Calculated properties

At the r2SCAN linear response level, CsFeO2 [I-42d, no. 122] shows a magnon velocity from linear response of 59.6 km s⁻¹. At the r2SCAN linear response level, La2NiO4 [I4/mmm, no. 139] shows a magnon velocity from linear response of 72.4 km s⁻¹.